Calculated properties

Within TM, the V_Sn^× defect in tetragonal Ge2Si3Sn (I-4m2) (30-atom cell, from the pure elements) (remark: doubtful: it includes the strain energy of another functional's geometry) is found to have a formation energy of 1.42 eV.
A (100) slab of tetragonal Ge2MnNiY (I-4m2) (8.0 Å film) was studied in SevenNet-0 (machine-learned potential), where its surface energy equals 1.17 J/m².
Heusler ScCu2Ga (Fm-3m) was studied in OFR2, where its density of states within about 0.4 eV of the Fermi level equals 0.347 states/eV per atom.
Within DFT-PBEsol, the Pb_Sn defect (4-fold site) in orthorhombic Mg2Sn2Sr (Cmme) (1 in 12) is found to have a lattice constant a of 6.694 Å, a lattice constant b of 6.755 Å, a lattice constant c of 12.15 Å, a mean distance from the doped site to its 4 nearest neighbours of 2.932 Å and a change in volume per atom of 0.528 %.
Within DFT-HSE06, tetragonal Cs2LiNaSe2 (P-4m2) is found to have a calculated band gap of 3.36 eV.
Within r²SCAN+D3(BJ), the (110) surface of LiBi3O4At2 (Amm2) (4.0 Å film) is found to have an electron affinity of 3.07 eV.
Within rev-vdW-DF2, a (10-10) slab of hexagonal CaGePt (P-62m) (12.1 Å film) (remark: doubtful: it includes the strain energy of another functional's geometry) is found to have a surface energy of 1.14 J/m².
Within DFT-PBEsol, the Co_Mn defect (site 1 of 2) in rhombohedral BiInMn2O6 (R3) (1 in 8) is found to have a substitution energy of 1.72 eV.
A (100) slab of monoclinic Au2Pd5Zn2 (C2/m) (11.2 Å film) was studied in r²SCAN+SOC, where its surface energy equals 1.52 J/m².
Within PET-OMat-S (machine-learned potential), cubic AlAuLiSc (F-43m) is found to have a longitudinal speed of sound in a polycrystal of 4.883 km/s, a transverse speed of sound in a polycrystal of 2.805 km/s and an elastic Debye temperature of 363.1 K.
Within SOGGA11, orthorhombic AgCo2Nb4 (Cmmm) is found to have a calculated band gap of 0.00 eV.
Within HSEsol, hexagonal ordered Ba0.75Sr0.25 (P-6m2) is found to have a density of states within about 0.2 eV of the Fermi level of 1.257 states/eV per atom and a mean Fermi velocity of 2.323 10⁵ m/s.